Calculated properties

| formula | symmetry | system | functional | remark | binding energy Eb (positive values indicate an attractive interaction) [eV] |
|---|---|---|---|---|---|
| Cu | Fm-3m, no. 225 | substitutional In-Pd pair (both on Cu sites), supercell of 108 sites, pair distance 3.53 Å, ideal sites 3.57 Å apart, 4 shared host neighbours | PBEsol on rescaled r2SCAN geometries | the same calculation in r2SCAN missed its lab check on indium's pairs in Cu and Ag | 0.033 |